Computed values

Q: What does DFT-r2SCAN give for a Zn atom (bonded to 4 O; 2.82 Å from the defect) at interstitial H (charge -1; as H on metal; nearest metals Ga at 1.6 Å, In at 2.7 Å, Zn at 2.8 Å, In at 3.1 Å and Ga at 3.5 Å) in amorphous In-Ga-Zn oxide (In:Ga:Zn = 2:2:1) (remark: not checked against measurements; a learned potential made the glass; usually not the lowest form at this charge; includes a lasting rearrangement of the glass; without the cell's charged background, about 0.2 eV higher per unit of positive charge; with the core hole its sign may differ)?
A: The initial-state contribution to the Zn 1s binding energy shift from the average over Zn atoms in the defect-free film is -0.05 eV and the initial-state ΔBE(Zn 1s) vs. the same atom without the defect is 0.09 eV.

Q: What does DFT-r2SCAN give for a Ta-on-Ge substitution in rutile GeO2 (P42/mnm, no. 136)?
A: The Bader charge of the Ta atom in charge state +1 is 3.10 e.

Q: What does HSE06 on r2SCAN geometries give for an additional Al atom dissolved in a-SiC:H (42% H) (Fermi energy at midgap) (remark: not checked against measurements; the glass is a bond-switching model; no lower charge was tried)?
A: The thermodynamically stable charge state is 0.00 e.

Task: estimate the r2SCAN+rVV10 on rescaled PBEsol geometries result for a (132)-oriented surface of CoSi2 (CaF₂ structure, non-reconstructed, cut off-axis from (111), complete Si–Co–Si sandwich atop each terrace, step-edge termination with the third lowest PBEsol energy midway between the Si-rich and Co-rich limits, fewest neighbors on Co (4), 1 fewer Si per edge repeat than bulk and terraces account for) (remark: not checked against measurements).
Answer: workfunction 4.68 eV

Task: estimate the HSE06 on r2SCAN geometries result for Mg_Ga at the As core of the 90° Shockley partial dislocation in cubic GaAs (F-43m, no. 216) (Burgers vector 1/6⟨112⟩, line along ⟨110⟩, glide plane (111), core structure: glide set, with the double-period reconstruction, one defect per 16.0 Å of line) (remark: the same calculation in r2SCAN missed its lab check in Si; includes the potential of a charged line, which depends on the cell).
Answer: segregation energy to the dislocation for charge state -1, sign chosen so that positive means attraction 0.79 eV

Task: estimate the rev-vdW-DF2//r2SCAN+rVV10 result for the etch step *AlF2 + HF(g) → *AlF2-F + H (on 1 O) (HF splitting its H-F bond) on fluorinated α-Al2O3(0001), with 5.1 terminal F and 5.1 bridging F per nm² (1.37 nm² cell) (remark: not checked against measurements; other bonds change too).
Answer: energy of the same dissociation (from the separated reactants to its lowest product found, which may be bonded otherwise than in the equation) -0.64 eV

Q: What does B2GP-PLYP-D3(BJ)//ωB97X-D3(BJ) give for the gas-phase dissociation GaMe2(NH2) → GaMe(NH2) + CH3 (remark: not checked against measurements)?
A: The dissociation energy at 0 K is 3.23 eV.

Task: estimate the HSE06-D3//r2SCAN+rVV10 result for O3 on the (101) surface of α-cristobalite SiO2 carrying 4.9 F atoms per nm² (molecular adsorption, coverage 0.61 nm⁻²) (remark: not checked against measurements).
Answer: adsorption energy (negative if bound) -0.18 eV

Q: What does ωB97M-V/SMD//B3LYP-D4 give for the aqueous cleavage of the Si-O bond of Si((CH2)3NH2)(OH)2-OSiH3 (a cluster model of a low-k film or a silane's monolayer) by HF2⁻ (3 extra explicit H2O, [etchant] = 1 M, associative pathway) (remark: this method missed its lab check)?
A: The gas-phase electronic contribution to the activation free energy at 25 °C is -10.9 kJ/mol, the implicit solvation term in ΔG‡ (25 °C) is 61.5 kJ/mol, the zero-point component ΔE_ZPE of the Gibbs activation energy at 25 °C is -2.2 kJ/mol, the thermal enthalpy contribution to ΔG‡ at 25 °C is -1.8 kJ/mol and the -TΔS term in the Gibbs free energy barrier at 25 °C is 5.0 kJ/mol.

Task: estimate the B2GP-PLYP-D3(BJ)//ωB97X-D3(BJ) result for electron-impact dissociative attachment of InH3(OH2) gas forming InH2(OH2) and H⁻ (remark: not checked against measurements).
Answer: thermochemical threshold at 0 K 2.53 eV

Q: What does r2SCAN+rVV10 give for an unsupported 6-cation-layer Hf0.5Zr0.5O2 (100) slab cleaved from the antipolar Pbca phase (1×2 periodicity, adsorbate-free, plane-by-plane Hf/Zr alternation, hkl relative to a 10.0 × 5.2 × 5.1 Å cell) (remark: not checked against measurements)?
A: The interlayer separation Δz between cation planes 1 and 2 (plane 1 at the surface, two-face average) is 2.262 Å, the interlayer separation Δz between cation planes 2 and 3 (plane 1 at the surface, two-face average) is 2.703 Å and the interlayer separation Δz between cation planes 3 and 4 (plane 1 at the surface, two-face average) is 2.307 Å.

Q: What does ωB97M-V//ωB97X-D3(BJ) give for loss of Cl⁻ from gaseous TaCl2Br3⁻ to give TaClBr3 (remark: not checked against measurements)?
A: The E_diss at 0 K is 2.73 eV.